According to PET-OMat-S (machine-learned potential), Fe$_{2}$Ir$_{4}$Pt$_{3}$ (space group C2/m, #12) (remark: not the ground state) has a bulk modulus K of 214 GPa.